DFT results

* BN [F4̄3m], B-site As (As_B): r²SCAN number of unpaired electrons in the +2 charge state 0.0, number of unpaired electrons in the +1 charge state 1, number of unpaired electrons in the 0 charge state 0.0, m_loc(As), q = +1, PAW-sphere projection 0.24 μ_B